At the rev-vdW-DF2 level, Co(CH2CHCH) on Al/Co-terminated CoAl(110) shows a nearest-neighbor distance from adsorbate Co to surface Co of 2.23 angstrom, a minimum bond length from adsorbed-species cobalt to surface aluminum of 2.50 angstrom, a minimum bond length from adsorbed-species carbon to surface cobalt of 1.93 angstrom, a minimum bond length from adsorbed-species carbon to surface aluminum of 2.21 angstrom, a d_max(C-H) within the adsorbate of 1.13 angstrom and a d_max(Co-C) within the adsorbate of 2.36 angstrom.